Computed values

Task: estimate the rev-vdW-DF2 result for H₂O adsorbed on the Si-terminated TaSi₂(101̄2) surface pre-covered by 11.8 O nm⁻² (cell cross-section 1.53 nm^2) (remark: this method missed its lab check on clean surfaces; the surface itself rearranges; the layer rearranges into a lower form than its reference).
Answer: E_ads (negative if bound) -0.87 eV and change in E_ads with respect to the pristine surface (positive = less strongly bound) -0.44 eV

Q: What does a mean-field microkinetic model on optB88-vdW//rev-vdW-DF2 (worse than guessing on published processes) give for rhodium thermal ALD on Rh(111), precursor RhH(PF₃)₄, second reactant NH₃, third reactant H₂ (doses: 10 Pa for 2 s then 100 Pa for 10 s then 100 Pa for 10 s, with 5 s purges) (remark: this model missed its lab check; unlimited, CVD-like growth from an endless supply of gas, with solid Rh2P favoured; not yet steady)?
A: The net Rh loading per cycle at T = 100 °C is 0.17 atoms/nm².

Q: What does r²SCAN give for interstitial Li in amorphous Ni₅₅W₄₅ (relaxation started from the biggest holes in the network, averaged over sites) (remark: a learned potential made the glass)?
A: The Bader effective charge of Li at its stable site, positive for electron loss is 0.81 e, the volume enclosed by the zero-flux surfaces around Li at its equilibrium site is 2.6 Å³, the on-site magnetic moment of lithium in its relaxed configuration is 0 μ_B and the d_min(Li–X) at rest, X = any neighbouring atom is 2.21 Å.

Q: What does HSE06 on r2SCAN geometries give for an O atom (bonded to 4 Zn; 3.95 Å from the defect) at an O vacancy (charge +2; the missing O was bonded to 3 In and 1 Zn; nearest metals In at 2.0 Å, Zn at 2.3 Å, In at 2.4 Å, In at 2.7 Å and In at 3.5 Å) in amorphous In-Zn oxide (In:Zn = 1:3) (remark: such values missed their lab check; a learned potential made the glass; includes a lasting rearrangement of the glass)?
A: The ¹⁷O NMR quadrupolar coupling parameter C_Q is 2.61 MHz.

Q: What does r2SCAN on HSE06 geometries give for a calcium–titanium defect pair (Ca_Hf–Ti_Hf) in baddeleyite-type hafnium(IV) oxide (charge -1, spin 1/2, about C1 symmetry, nucleus: O with 3 Hf at 2.05 to 2.13 Å, 2.73 Å from the atom with the most spin) (remark: this charge is never the stable one; the sign means little, as η is near 1)?
A: The ¹⁷O CQ is 0.52 MHz.

Q: What does DD-PBE0 on HSE06 geometries give for Ge on Al's site next to Si on Al's site in α-Al2O3 in R-3c (charge +1, spin 1/2, about C1 symmetry, nucleus: O with 3 Al at 1.85 to 1.97 Å and 1 Ge at 1.94 Å, 1.94 Å from the atom with the most spin) (remark: this charge is never the stable one; the sign means little, as η is near 1)?
A: The ¹⁷O CQ is 2.53 MHz.

Q: What does HSE06 give for hydrogen at an interstitial site (Hᵢ) in BN (boron nitride) in F4̄3m, No. 216 (total magnetization (μB): 1 for q = 0, 0 for q = -1, metastable minimum for q = -1)?
A: The acceptor ionization energy (0/1-) is 5.21 eV and the E_CBM - E(0/1-) is 0.58 eV.

Q: What does DD-PBE0 on HSE06 geometries give for F on O's site next to F on O's site in rutile TiO2 in P42/mnm (charge 0, spin 1, about C2 symmetry, nucleus: O with 3 Ti at 1.89 to 2.03 Å, 2.03 Å from the atom with the most spin, mean of 2 alike)?
A: The ¹⁷O isotropic hyperfine coupling constant is 2.52 MHz, the ¹⁷O anisotropic hfi parameter (A∥ − a)/2 is -1.02 MHz, the ¹⁷O CQ is 1.26 MHz and the ∫(ρ↑ − ρ↓) dV over the atom's Voronoi cell is 0.011 electrons.

Q: What does r²SCAN give for a Ga atom (with a share of the trapped electrons; neighbours O at 1.90, 1.90, 2.23 and 2.30 Å; nearest metal Ga at 2.62 Å; 1.48 Å from the defect) at an O vacancy (charge 0; the missing O was bonded to 2 Ga and 1 Zn; nearest metals Ga at 1.5 Å, Ga at 1.5 Å, Zn at 2.3 Å, Ga at 2.9 Å and Ga at 3.3 Å) in amorphous Ga-Zn-O with Ga:Zn = 2:1 (remark: a learned potential made the glass)?
A: The defect-induced increase in the s-electron population of the atom's sphere is 0.11.

Q: What does r2SCAN with HSE06 band edges give for a substitutional platinum impurity at the hafnium site (Pt_Hf) in HfZrO₄ (hafnium zirconate) in Cmmm, No. 65 (remark: a charge may not be stable)?
A: The zero-phonon line (ZPL) for hole capture at q = -1 is 3.24 eV, the Franck–Condon relaxation energy on hole trapping by the -1 charge state is 1.39 eV, the mean phonon energy ħω for hole capture at q = -1 is 55 meV, the lower bound to the Huang-Rhys S factor for hole capture at a centre in charge state -1 is 25.1, the classical hole capture barrier (q = -1) is 0.62 eV and the emission FWHM at 300 K for hole capture in charge state -1 is 0.73 eV.

Q: What does optB88-vdW//rev-vdW-DF2 give for CoCl on N(CH₃)₂-covered, Si-terminated CoSi₂(111) (N(CH₃)₂ coverage 3.6 nm⁻²) (cell cross-section 1.12 nm^2) (remark: the same calculation in rev-vdW-DF2 missed its lab check on clean surfaces)?
A: The formation energy with Co(s), HCl(g) and H₂(g) as reference states is -1.58 eV and the change in E_ads with respect to the pristine surface (positive = less strongly bound) is -0.40 eV.

Task: estimate the r2SCAN + T-matrix and Boltzmann transport result for a substitutional nitrogen impurity at the antimony site (N_Sb) in zinc-blende aluminium antimonide (net charge -1, 1 unpaired e⁻, 1E20 defects/cc, free-carrier scattering omitted) (remark: this method missed its lab check on dopants that give free carriers; leaves out scattering by the defect's spin or reorientation).
Answer: κL (300 K, defect mass perturbation only) 32.1 W/(m·K)

Task: estimate the RPBE on r2SCAN+rVV10 geometries result for a shorted capacitor of polar (Pca21) HfO2 (001) between Ti-ended TiN(111) electrodes (8 cation planes thick, rock-salt TiN strained to fit the film, abrupt single-domain model, polarization counted from cubic fluorite, with 1/2 O added for each outermost cation at its top interface, polarized away from the top interface) (remark: not checked against measurements; includes any change in the interface's reconstruction).
Answer: excess-oxygen formation energy at the initially stoichiometric interface (uncorrected, chemical potential set by O₂ at 0 K) -4.86 eV per O added

Task: estimate the r2SCAN+rVV10 result for a slab of Pca2_1 Hf₀.₅Zr₀.₅O₂(111) in contact on both sides with the (111) surface of short-circuited rhodium electrodes (6 cation planes thick, ordered alloy, fcc Rh strained to fit the film, abrupt single-domain model, polarization counted from cubic fluorite, with 1/2 O added for each outermost cation at its top interface, polarized toward the top interface) (remark: the same calculation in HSE06 missed its lab check).
Answer: Schottky barrier for electrons ΦBn (P away from the contact) 2.20 eV, conduction-band offset from the electrode Fermi level (P toward the interface) 2.84 eV, hole barrier Φh at the interface with negative bound polarization charge 2.40 eV and hole Schottky barrier height with polarization pointing toward the interface 1.76 eV

Q: What does r²SCAN give for a zirconium–vacancy defect pair (Zr_Ta–V_Ta) in WC-type tantalum(III) nitride (most stable configuration on the diffusion path) (remark: not checked against measurements)?
A: The local magnetic moment on the solute atom is 0.0 μ_B and the defect-induced magnetic moment change ΔM is 0.7 μ_B.

Task: estimate the transition-state theory on r2SCAN+rVV10 result for the reaction Si-Si + HBr → Si-Br + H-Si of one molecule with one Si-Si bond in amorphous SiOₓ with x = 1.75 (modelled as Si40O70) (at one 2.38 Å bond picked as typical, with the attacked Si bonded to 3 O and 1 Si, and the leaving Si to 3 O and 1 Si at angles of 107°, 108° and 118° to the bond) (remark: not checked against measurements; the glass is a bond-switching model; other bonds change too; may be several orders of magnitude too high; no tunnelling or back reaction).
Answer: common logarithm of the rate constant in s⁻¹ at T = 25 °C, given a molecule neighboring the bond -10.6 and log10 of the number of reactions per bond per second at 25 °C when equilibrated with the gas at 1 bar -20.5

Task: estimate the r2SCAN with half a core hole result for an O atom (neighbours Ga at 1.87 Å (which has 4 O), Ga at 1.91 Å (6 O), In at 2.02 Å (4 O)) in amorphous multicomponent oxide with In, Ga and Zn cations in a mole ratio of 1:4:1 (sample 6, generated by quenching, no defect introduced, smeared by 1 eV, energy axis anchored to the peak position measured for ZnO) (remark: not checked against measurements; a learned potential made the glass).
Answer: oxygen K-edge photoabsorption cross section at peak 1 of 4 0.86 Mb, cross section at the 2nd of 4 maxima in the O K-edge NEXAFS 0.94 Mb, σ_abs at the 3rd of 4 O K-edge peaks 0.80 Mb and O K-edge NEXAFS peak height (absolute cross section, 4th of 4 peaks) 0.73 Mb

Q: What does harmonic transition-state theory on RPBE//rev-vdW-DF2 give for the reaction IrCp(CO)2* → Ir(cyclo[CCHCHCHCH])(CO)2* + H* on Ir(100) (remark: an adsorbate's ring lies on the surface, and has nearly left its metal; it probably has a faster way to split)?
A: The decadic logarithm of the forward rate coefficient in s⁻¹ at 200 °C is 6.7, the decadic logarithm of the forward rate coefficient in s⁻¹ at 300 °C is 7.8, the decadic logarithm of the forward rate coefficient in s⁻¹ at 400 °C is 8.6 and the base-10 logarithm of the per-site reverse rate constant in s⁻¹ at 300 °C and unit coverages is 1.2.

Task: estimate the r2SCAN+rVV10 result for the band of the C-C stretch of CH3 bonded to C (2 modes per cell) at the reacting site after the step ZnEt2 → ZnEt* + Et* on bare Mo(110) (1.1 nm² cell) (remark: not checked against measurements; the product may have lower forms).
Answer: IR band intensity per simulation cell (electric field along the surface normal) 0.4 km/mol

Q: What does PBEsol ΔSCF on r2SCAN+rVV10 geometries give for a W atom (in F5W; bonded to 5 F, and to 2 Ge of the surface) of reacted WF6 (split into F5W (on Ge and Si) and F (on Si)) on (100)-oriented Si₀.₅Ge₀.₅ with a bare surface (tilted dimers, p(2×2) superstructure) (at a coverage of 0.82/nm²) (remark: its lab check passed, but had no case like this; one random arrangement of the alloy; its calibration, in a metal, may not carry over; other products may be lower; less sure, as electrons probably drifted into a level that the hole pulls down; less sure for a transition metal in a compound)?
A: The W 4f7/2 core ionization energy (relative to the vacuum level of the surface with no adsorbate, calibrated using one experimental peak) is 39.29 eV.

Q: What does transition-state theory on HSE06-D3(BJ)//r2SCAN+rVV10 give for the reaction In(CH3)2* → InCH3* + CH3* (decomposition of an adsorbed fragment; the group's CH3 moves to a surface Al atom that is three or more bonds from its site, and its In atom bonds to a surface As atom that is two bonds from its site) at two bonded surface atoms (Al-CH3 and As-In(CH3)2) on AlAs (110) surface, otherwise clean (periodic surface cell, 1.36 nm²) (remark: r2SCAN+rVV10 missed its lab check on barriers)?
A: The log₁₀ of the first-order rate constant for barrier crossing at 400 °C, in s⁻¹ is 10.4, the log₁₀ of the first-order rate constant for barrier crossing at 550 °C, in s⁻¹ is 10.7 and the log₁₀ of the first-order rate constant for barrier crossing at 700 °C, in s⁻¹ is 11.0.

Task: estimate the rev-vdW-DF2 result for RuO₄* dissociation to RuO₃* + O* on CH₃/Ru(0001) with 5.9 CH₃ species/nm² (cell cross-section 1.02 nm^2).
Answer: ruthenium-oxygen distance in the activated complex (bond being broken) 2.31 Å, modulus of the imaginary harmonic frequency of the transition structure on a rigid slab 34 cm-1, Bader charge on the adsorbate in the transition state (net) -2.17 e and ZPVE correction to the forward barrier height -0.01 eV

Q: What does HSE06 on r2SCAN geometries give for an O atom (bonded to 1 Ga and 3 Zn; 3.13 Å from the defect) at an O vacancy holding two H (charge +2; as one H on metal and a hydroxyl; the missing O was bonded to 3 In and 1 Zn; nearest metals In at 2.1 Å, In at 2.1 Å, Zn at 2.5 Å, In at 2.6 Å and Zn at 3.2 Å) in amorphous multicomponent oxide with In, Ga and Zn cations in a mole ratio of 2:1:3 (remark: such values missed their lab check; a learned potential made the glass; the sign means little, as η is near 1)?
A: The ¹⁷O NMR quadrupolar coupling parameter C_Q is -4.33 MHz.

Q: What does HSE06 give for an indium–beryllium defect pair (In_Ga–Beᵢ) in hexagonal gallium mononitride (lowest-energy structure taken separately for each charge) (remark: not checked against measurements)?
A: The ΔE^f (q = +2, EF = Ev, hydrostatic, ΔV/V0 = -1.5%) is 262 meV, the ΔE^f (q = +2, EF = Ev, hydrostatic, ΔV/V0 = +1.5%) is -254 meV, the ΔE_form (-2% biaxial strain, (001) plane, q = +2, EF at VBM) is 566 meV, the ΔE_form (+2% biaxial strain, (001) plane, q = +2, EF at VBM) is -265 meV, the change in defect formation energy at -1% strain under uniaxial stress along [100] for charge state +2, most favorable orientation, Fermi level at the VBM is 159 meV and the change in defect formation energy at +1% strain under uniaxial stress along [100] for charge state +2, most favorable orientation, Fermi level at the VBM is -25 meV.

Q: What does r2SCAN+rVV10 give for the reaction O-VO(OiPr)2* + H → O-VO(OiPr)(OCMe2)* + H2 (hydrogen abstraction by a radical; following O-H* + VO(OiPr)3 → O-VO(OiPr)2* + iPrOH; the grafted V is bonded to one O of the surface) on hydroxylated (101) surface of α-cristobalite SiO₂, 4.9 OH nm⁻², all single silanols (periodic surface cell, 1.63 nm²) (remark: not checked against measurements)?
A: The activation barrier from the adsorbed state is 0.01 eV, the transition state energy with respect to the isolated reactants is -0.04 eV, the Eb,rev referenced to the adsorbed products is 1.21 eV and the ΔE‡_overall, largest rise from any state to a subsequent one, desorption step included is 0.06 eV.

Q: What does PBEsol give for zinc-blende-type ZnO alloyed with Y, with cation-site fractions of 4.17% Y and 2.08% compensating vacancies (zero pressure, one Zn₄₅Y₂O₄₈ SQS) (remark: not checked against measurements)?
A: The a is 4.558 Å.

Q: What does ωB97M(2) with measured sublimation enthalpies give for W(C₆H₆)₂(g) + 6 (CH₃)₂NNH₂(g) → W(s) + 6 CH₃NCH₂(g) + 6 HCN(g) + 6 CH₄(g) (remark: the same calculation in ωB97M-V missed its lab check)?
A: The reaction enthalpy at 298 K is 0.34 eV.

Q: What does RPBE+D4 give for diffusion of the pair of substitutional S and a vacancy on Si sites along the coincidence interface of tetragonal MoSi2(110) with two sheets of graphene (4:13 surface unit cell match, twist angle 13.9°, graphene strain 2.1% and 1.8%) (remark: the same calculation in r2SCAN missed its lab check; an idealized interface; may be too low, as the bulk's cell is small)?
A: The E_seg relative to the same defect in bulk MoSi₂ (negative = bound) is -2.45 eV.

Task: estimate the LDA result for In-doped polar orthorhombic HfO₂ (Pca2₁) with In on 6.25% of cation sites and charge-compensating vacancies on 1.56% of O sites ((001) film with εxx = εyy = -2% in the film plane, one Hf₃₀In₂O₆₃ SQS supercell, homogeneous reversal, former spacer layers carrying the polarization afterwards and former polar layers acting as spacers) (remark: not checked against measurements).
Answer: ΔEsw (switching barrier) 62.0 meV per formula unit, energy difference between the reversed and initial states at fixed dopant positions 14.4 meV per formula unit and Ps along c (ΔP/2) 57.5 μC/cm2

Task: estimate the PBEsol result for Co₂PdTa₄Se₁₂ in C2/m, No. 12 (geometry optimized at the r²SCAN level, axis convention b < a < c) (remark: without dispersion, so weakly bound layers or chains may lie too far apart; its Fermi surface is small, so slight doping could change this greatly).
Answer: resistivity scaling figure of merit ρλ (constant-λ approximation, from orientation-averaged σ) 172 ×10⁻¹⁶ Ω m²

Q: What does RPBE ΔSCF on r2SCAN+rVV10 geometries give for a surface Ti atom (bonded to H and 5 N; 0.1 Å above the adsorbate-free surface's top heavy atom) beside reacted HI (split into I (on Ti) and H (on Ti)) on bare, unpassivated (100) TiN (at a coverage of 0.86/nm²) (remark: its lab check passed, but had no case like this; other products may be lower)?
A: The XPS chemical shift of Ti 2p3/2 from the substrate component is 0.18 eV.

Task: estimate the r2SCAN+rVV10 result for MgCp2 adsorbed on 4H-SiC(0001), with one H on each top Si atom (1.02 intact molecules per nm²).
Answer: Q_Bader(adsorbate), net 0.01 e and adsorption-induced vacuum level shift -0.11 eV